First-principles data

When ScGaN2 in R-3m (5 GPa) is calculated with M05-2X, the calculated band gap is 5.6 eV.
We ran r²SCAN on Hg6S3Se2Te in P3m1 (same cell size and shape as Cd6S3Se2Te) and found that its calculated band gap is 0.0 eV.
When Hf2Ta3NbN6 in P-6m2 is calculated with GGA-PBEsol, the calculated band gap is 0.0 eV.
We ran HSE on MnNi2Zn4 in R-3m and found that its calculated band gap is 0.0 eV.
When B-type yttrium(III) oxide (+3.38% shear, axes [100] and [010]) is calculated with r2SCAN+D3(BJ), the calculated band gap is 4.6 eV. Measurements on unstrained Y2O3 (Ia-3) find a band gap of 5.5 eV.
We ran HSE on Fr2Na3Br4Cl in C2/m and found that its calculated band gap is 5.0 eV.
We ran r2SCAN50 on LaCN2I in P21/m and found that its calculated band gap is 5.6 eV.
We ran GGA-PBEsol on VWCo2Sb2 in P-4m2 and found that its calculated band gap is 0.0 eV.
When Sr2Bi2O2S3 in C2/m is calculated with DD-r2SCANH+SOC, the calculated band gap is 1.9 eV.
We ran HSE on Ca2SSe in R-3m ((0001) in-plane biaxial strain of +1.5%, no out-of-plane cell relaxation) and found that its calculated band gap is 3.2 eV.
When Ba2LaRuO6 in R-3 (+0.75% (0001) biaxial strain) is calculated with HISS (remark: not the ground state), the calculated band gap is 3.2 eV.
When Sn3Si3GeC3 in Cm is calculated with HSE, the calculated band gap is 0.0 eV.
When NbCo3Al2 in P4/mmm (10 GPa) is calculated with HSEsol, the calculated band gap is 0.0 eV.
When ZrPd2Ag in I4/mmm is calculated with r2SCAN-L, the calculated band gap is 0.0 eV.
When W2N in Pnnm (on the lattice of Nb2N) is calculated with HSE, the calculated band gap is 0.0 eV.
When Mg2Sn3O8 in C2/m is calculated with DD-RSH-CAM, the calculated band gap is 5.9 eV.